Calculated properties

* gaseous SbCl2(OtBu), name: (tert-butoxo)dichloroantimony: PBE0-D3(BJ)//ωB97X-D3(BJ) (remark: not checked against measurements) IE_v 9.79 eV, adiabatic electron affinity 1.55 eV, vertical detachment energy of the anion 3.14 eV